Computed values

Ni₅BeB₂ in I4/mcm, No. 140 by r2SCAN meta-GGA => volume 8.7 Å³ per atom
In₁₅IrV₁₅AsO₆₄ in P1, No. 1 by r2SCAN meta-GGA => volume 11.0 Å³ per atom